Computed values

Ru (0001), bare, (2,4-dimethylpentadienyl)(ethylcyclopentadienyl)ruthenium adsorbed on a full inhibitor layer of butanethiol (bound by BuSH → C4H9S* + ½ H2; 5.7 per nm²), at a gas pressure of 10 Pa, in a 1.57 nm² simulation cell | transition-state theory on rev-vdW-DF2//r2SCAN+rVV10 (remark: not checked against measurements; with estimated vibrations) | log10 of the equilibrium fractional coverage by the intact molecule, ignoring reactions (250 °C) -11.6
YAG (yttrium aluminum garnet), P substitutional on Al, Wyckoff 24d, CN = 4 (O), d$_{avg}$ = 1.77 Å | HSE | distance from the P atom to its nearest neighbour, O (charge +2) 1.54 Å | displacement of the P atom from the lattice site (charge +2) 0.00 Å | distance from the P atom to its nearest neighbour, O (charge 0) 1.59 Å | displacement of the P atom from the lattice site (charge 0) 1.07 Å
gas-phase negative ion formation via e⁻ + ZnH$_{2}$ → ZnH⁻ + H | B2GP-PLYP-D3(BJ)//ωB97X-D3(BJ) (remark: not checked against measurements) | thermochemical threshold energy at 0 K 2.53 eV
regular Hf–O bond near the interface between amorphous InGa$_{3}$Zn$_{2}$O$_{8}$ and amorphous HfO$_{2}$ on top of it, 3.0 Å into the amorphous HfO2 from interface 1, total charge 0, reaction: Hf-O + H2 → Hf-H + H-O | HSE (remark: one path at one site in one model; the products have a lower arrangement; not checked against measurements) | reverse barrier 0.33 eV
α-cristobalite SiO$_{2}$(101) slab with a surface concentration of 4.9 F atoms per nm², reaction Si* + F* + CH3OH(g) → Si(OCH3)* + HF(g) at a top Si atom (originally bonded to 3 O and 1 F), lateral cell area of 1.63 nm² | rev-vdW-DF2//r2SCAN+rVV10 (remark: not checked against measurements) | reaction energy of the ligand's uptake 0.23 eV
a-In-Zn-O (cation ratio In:Zn = 1:1), In atom (bonded to 6 O at 2.08 to 2.50 Å), undefected host, quenched structure no. 2 | r2SCAN with semicore states (remark: such values missed their lab check, which had only other elements; a learned potential made the glass) | quadrupole coupling C_Q of ¹¹⁵In -273 MHz
clean m-HfO$_{2}$(001), surface Hf atom (bonded to 6 O; 0.9 Å below the adsorbate-free surface's top heavy atom) beside reacted HBr (split into Br (on Hf) and H (on O)), adsorbed at a surface density of 0.95 × 10¹⁴ per cm² | r2SCAN ΔSCF on r2SCAN+rVV10 geometries (remark: its lab check passed, but had no case like this; the surface is metastable, as it has a lower form; other products may be lower; less sure for a transition metal in a compound) | core-level Hf 4f7/2 binding-energy shift (relative to the substrate's own line) 0.03 eV | initial-state part of the Hf 4f7/2 shift (relative to the substrate's own line) -0.16 eV | final-state (screening) part of the Hf 4f7/2 shift (relative to the substrate's own line) 0.19 eV
a-Ga-Zn-O (cation ratio Ga:Zn = 1:5), Zn atom (bonded to 5 O; 3.25 Å from the defect) at interstitial H (charge +1; as a hydroxyl; nearest metals Zn at 2.4 Å, Zn at 2.4 Å, Zn at 2.6 Å, Zn at 2.8 Å and Zn at 2.8 Å) | HSE06 on r2SCAN geometries (remark: such values missed their lab check; a learned potential made the glass; includes a lasting rearrangement of the glass) | quadrupole coupling C_Q of ⁶⁷Zn -18.1 MHz